{"formula": "LiLa₂NbO₆", "sg": "#14", "xc": "SevenNet-0 (machine-learned potential)", "enthalpy of formation [eV per atom]": -3.06}
{"formula": "LaZr", "sg": "#221", "xc": "GGA-PBEsol", "enthalpy of formation [eV per atom]": 0.26}
{"formula": "AlGaSSe₂", "sg": "#9", "xc": "vdW-DF3-opt1", "remark": "doubtful: it includes the strain energy of another functional's geometry", "enthalpy of formation [eV per atom]": -0.78}
{"formula": "In2VF6", "sg": "C2/m", "xc": "GGA-PBEsol", "enthalpy of formation [eV per atom]": -2.30}